r2SCAN+rVV10 predicts that a loss peak (mostly the O-H stretch of OH bonded to Si) in the infrared difference spectrum (after less before, reacting groups only, field normal to the surface, 20 cm-1 line width) of the step O-H* + Hf(NEtMe)4 → O-Hf(NEtMe)3* + HNEtMe on Si(100)-(2×1), with one OH and one H on each dimer, and every OH on the same side of the row (1.2 nm² cell) (remark: the product may have lower forms) has a harmonic wavenumber of 3782 cm-1. rev-vdW-DF2 gives the band of the antisymmetric Si-N stretch of NH bonded to two Si (mixed with the bend of NH bonded to two Si; one mode per cell) at the reacting site after the step N-H* + Hf(NMe2)4 → N-Hf(NMe2)3* + HNMe2 on β-Si3N4(0001) with surface densities of 6.0 nm⁻² for NH2 and 6.0 nm⁻² for NH (lateral cell size 1.5 nm²) (remark: such values missed their lab check in r2SCAN+rVV10; the product may have lower forms) a harmonic wavenumber of 906 cm-1. RPBE at r2SCAN's lattice predicts that substitutional C on the Al site in alpha-Al2O3 (charge 0, C3 symmetry, local vibrational mode: the only one, 2-fold degenerate) (remark: its lab check passed, but had no case like this) has a harmonic wavenumber of 1055 cm-1. r2SCAN+rVV10 gives the band of the Si-O stretch of OH bonded to Si (mixed with the bend of OH bonded to Si; motion of the slab's own bonds; 3 modes per cell) at the reacting site before the step O-H* + SiMe2(NMe2)2 → O-SiMe(NMe2)2* + CH4 on SiO2(101) (α-cristobalite, 4.9 single silanols/nm²) (lateral cell size 1.6 nm²) (remark: such values missed their lab check in r2SCAN+rVV10) a harmonic wavenumber (intensity-weighted mean) of 906 cm-1 and a harmonic wavenumber with D in place of H of 904 cm-1. HSE06 at r2SCAN's lattice gives a complex of substitutional C on the P site and a H interstitial defect in zinc blende InP (charge 0, C3v symmetry, local vibrational mode: the highest of 4, mainly a stretch of C-H) a harmonic wavenumber (64-site cell, one k-point) of 2922 cm-1. rev-vdW-DF2 predicts that the band of the Ge-H stretch of GeH bonded to three Ge (3 modes per cell) at the reacting site after the step Si2H6(g) → Si2H5* + H* (at two bonded surface atoms (bare Ge and bare Ge)) on Ge(110) slab with H atoms on the remaining surface sites (lateral cell size 1.4 nm²) (remark: the product may have lower forms) has a harmonic wavenumber (intensity-weighted mean) of 1966 cm-1. r2SCAN+rVV10 gives the band of the bend of SiH bonded to three C (mixed with the motion of the slab's own bonds; skeletal bend at C bonded to four Si; the 3rd highest in wavenumber of 3 such; one mode per cell) at the reacting site after the step SiH4(g) → SiH3* + H* (at two bonded surface atoms (bare Si and bare C)) on 4H-SiC(11-20) slab with H atoms on the remaining surface sites (lateral cell size 1.1 nm²) (remark: the product may have lower forms; less sure, as it couples to atoms that were held) a harmonic wavenumber of 732 cm-1. r2SCAN+rVV10 predicts that the band of the Si-H stretch of SiH2 bonded to two Si (2 modes per cell) at the reacting site after the step Si2H6(g) → Si2H5* + H* (at the two atoms of one dimer (bare Si and bare Si)) on clean Si0.75Ge0.25(001)-2×1 (lateral cell size 2.4 nm²) (remark: the product may have lower forms) has a harmonic wavenumber (intensity-weighted mean) of 2182 cm-1, an anharmonic wavenumber (Morse estimate) of 2104 cm-1 and a harmonic wavenumber with D in place of H of 1567 cm-1. r2SCAN+rVV10 gives the band of the antisymmetric N-H stretch of weakly hydrogen-bonded NH2 bonded to Al and Hf (one mode per cell) at the reacting site after the step N-H* + Hf(NMe2)4 → N-Hf(NMe2)3* + HNMe2 on AlN(10-10) surface with each top-layer Al capped by one NH2 and each top-layer N by one H (lateral cell size 0.9 nm²) (remark: noisy force constants; the product may have lower forms) a harmonic wavenumber of 3448 cm-1 and a harmonic wavenumber with D in place of H of 2531 cm-1. ωB97X-D3(BJ) predicts that gaseous LaHCl2⁻ (doublet, anion of: dichlorohydridolanthanum) has a harmonic wavenumber (mode 1 of 6 in ascending order) of 61 cm-1, a harmonic wavenumber (mode 2 of 6 in ascending order) of 187 cm-1, a harmonic wavenumber (mode 3 of 6 in ascending order) of 273 cm-1, a harmonic wavenumber (mode 4 of 6 in ascending order) of 279 cm-1, a harmonic wavenumber (mode 5 of 6 in ascending order) of 360 cm-1 and a harmonic wavenumber (mode 6 of 6 in ascending order) of 1217 cm-1. r2SCAN+rVV10 gives the band of the S-H stretch of SH2 bonded to Zn (the 4th highest in wavenumber of 6 such; one mode per cell) on sphalerite-type ZnS(110) with a 2:1 mix of molecular and dissociated (SH + H) H2S, totaling one molecule per surface Zn (lateral cell size 1.2 nm²) a harmonic wavenumber of 2298 cm-1, an anharmonic wavenumber (Morse estimate) of 2123 cm-1 and a harmonic wavenumber with D in place of H of 1653 cm-1. HSE06 at r2SCAN's lattice gives a complex of substitutional C on the O site and a H interstitial defect in orthorhombic HfO2 (#29) (charge -3, at a 4-fold site of O, C1 symmetry, local vibrational mode: the 2nd highest of 4) a harmonic wavenumber of 1299 cm-1. rev-vdW-DF2 predicts that the band of the symmetric Si-H stretch of SiH3 bonded to Si (2 modes per cell) at the reacting site after the step Si2H6(g) → SiH3* + SiH3* (at the two atoms of one dimer (bare Si and bare Si)) on Si0.25Ge0.75(001)-(2×1) with all other surface sites capped by H (lateral cell size 2.5 nm²) (remark: the product may have lower forms) has a harmonic wavenumber (intensity-weighted mean) of 2124 cm-1. r2SCAN gives a complex of substitutional P on the Si site and a H interstitial defect in zircon-type HfSiO4 (charge -2, C1 symmetry, local vibrational mode: the 2nd highest of 2, a bend or wag of H across its bonds to Si and Si) (remark: the structure may be metastable in r2SCAN) a harmonic wavenumber of 1390 cm-1. ωB97X-D3(BJ) predicts that gaseous LuBr3⁻ (doublet, anion of: lutetium tribromide) has a harmonic wavenumber (mode 1 of 6 in ascending order) of 42 cm-1, a harmonic wavenumber (mode 2 of 6 in ascending order) of 44 cm-1, a harmonic wavenumber (mode 3 of 6 in ascending order) of 46 cm-1, a harmonic wavenumber (mode 4 of 6 in ascending order) of 191 cm-1, a harmonic wavenumber (mode 5 of 6 in ascending order) of 218 cm-1 and a harmonic wavenumber (mode 6 of 6 in ascending order) of 218 cm-1. ωB97X-D3(BJ) predicts that gaseous NbOCl2⁺ (singlet, cation of: dichlorooxoniobium) has a harmonic wavenumber (mode 1 of 6 in ascending order) of 114 cm-1, a harmonic wavenumber (mode 2 of 6 in ascending order) of 194 cm-1, a harmonic wavenumber (mode 3 of 6 in ascending order) of 247 cm-1, a harmonic wavenumber (mode 4 of 6 in ascending order) of 486 cm-1, a harmonic wavenumber (mode 5 of 6 in ascending order) of 515 cm-1 and a harmonic wavenumber (mode 6 of 6 in ascending order) of 1134 cm-1.